DFT results

Compound, Space group, System, Theory, Remark, Result
rock-salt ZnTe, Fm-3m, -, SOGGA, -, "near-Fermi-level density of states (DOS, window half-width ≈ 0.2 eV) 0.490 states/eV per atom; average Fermi velocity 7.003 10⁵ m/s; E − EZB 200.3 meV per atom"
Ca2AuCu, Fm-3m, -, SCAN, -, "near-Fermi-level density of states (DOS, window half-width ≈ 0.2 eV) 0.684 states/eV per atom; average Fermi velocity 6.362 10⁵ m/s"
Al2Ir, "Immm, no. 71", -, r²SCAN, -, "near-Fermi-level density of states (DOS, window half-width ≈ 0.2 eV) 0.169 states/eV per atom; average Fermi velocity 8.334 10⁵ m/s"
Mo3TaW2, "Cmm2, no. 35", -, HSE, -, "near-Fermi-level density of states (DOS, window half-width ≈ 0.2 eV) 0.368 states/eV per atom"
Ba2Ga4InMgZn2, "C222, no. 21", -0.5% biaxial strain in the (001) plane, PBEsol+D3(BJ), doubtful, "near-Fermi-level density of states (DOS, window half-width ≈ 0.2 eV) 0.424 states/eV per atom"
Mo3NbTaW, "Pm, no. 6", on the lattice of TaNbWRu3, r²SCAN, -, "near-Fermi-level density of states (DOS, window half-width ≈ 0.2 eV) 0.472 states/eV per atom; direction-averaged Drude plasma frequency 7.762 eV; mean ρ0 × λ over crystal directions 7.605 10⁻¹⁶ Ω m²"
CdGaSrZn2, "I4mm, no. 107", -, HSEsol, -, "near-Fermi-level density of states (DOS, window half-width ≈ 0.2 eV) 0.350 states/eV per atom"
Ti2Au, I4/mmm, -, MS-B86bl, -, "near-Fermi-level density of states (DOS, window half-width ≈ 0.2 eV) 0.425 states/eV per atom; average Fermi velocity 4.164 10⁵ m/s"
Si3Sn2, "Imm2, no. 44", -, r2SCAN+SOC, -, "near-Fermi-level density of states (DOS, window half-width ≈ 0.2 eV) 0.048 states/eV per atom"
NbP2Ti, "R3m, no. 160", on the lattice of ScNbP2, SCAN, -, "near-Fermi-level density of states (DOS, window half-width ≈ 0.2 eV) 0.737 states/eV per atom; average Fermi velocity 3.181 10⁵ m/s"
Ba5In, "P4/mmm, no. 123", -, AM05, -, "near-Fermi-level density of states (DOS, window half-width ≈ 0.2 eV) 1.482 states/eV per atom"
Pt3Ru, "Cmmm, no. 65", -, HSE, -, "near-Fermi-level density of states (DOS, window half-width ≈ 0.2 eV) 1.134 states/eV per atom; average Fermi velocity 3.833 10⁵ m/s"
VPdGe, P-62m, -, r²SCAN, not the ground state, "near-Fermi-level density of states (DOS, window half-width ≈ 0.2 eV) 0.702 states/eV per atom; DOS spin polarization near EF 29.26 %; max. atomic spin moment ms 1.945 μB"
Au2CaP4, "I4/mmm, no. 139", on the lattice of CaNi2P4, vdW-DF3-opt1, -, "near-Fermi-level density of states (DOS, window half-width ≈ 0.2 eV) 0.530 states/eV per atom"
Ca2N2H, C2/c, on the lattice of Ba2N2H, r2SCAN+D4, -, "near-Fermi-level density of states (DOS, window half-width ≈ 0.2 eV) 0.608 states/eV per atom"
SrMgAg2In2, P-3m1, -, HISS+SOC, -, "near-Fermi-level density of states (DOS, window half-width ≈ 0.2 eV) 0.354 states/eV per atom"
BaLaSi2Zn2, "P-3m1, no. 164", -2% biaxial strain in the (0001) plane, MS1, -, "near-Fermi-level density of states (DOS, window half-width ≈ 0.2 eV) 0.525 states/eV per atom"
AlC2Nb4P, "P-6m2, no. 187", -, r²SCAN, -, "near-Fermi-level density of states (DOS, window half-width ≈ 0.2 eV) 0.369 states/eV per atom"
IrV, "P4/mmm, no. 123", on the lattice of VNi, HSE, -, "near-Fermi-level density of states (DOS, window half-width ≈ 0.2 eV) 0.695 states/eV per atom; average Fermi velocity 7.347 10⁵ m/s"
GaRhSr, "P4/nmm, no. 129", -, LDA, -, "near-Fermi-level density of states (DOS, window half-width ≈ 0.2 eV) 0.306 states/eV per atom"
MoNi5, Cmmm, -, LDA, -, "near-Fermi-level density of states (DOS, window half-width ≈ 0.2 eV) 0.902 states/eV per atom"
SiTe2, Ibam, at 6 GPa, r2SCAN+D4, -, "near-Fermi-level density of states (DOS, window half-width ≈ 0.2 eV) 0.183 states/eV per atom"
Ti2Pt3, C2/m, -, r²SCAN, -, "near-Fermi-level density of states (DOS, window half-width ≈ 0.2 eV) 0.802 states/eV per atom"
AuSb2Sn, "Cmmm, no. 65", at 2 GPa, HSE, doubtful, "near-Fermi-level density of states (DOS, window half-width ≈ 0.2 eV) 0.400 states/eV per atom"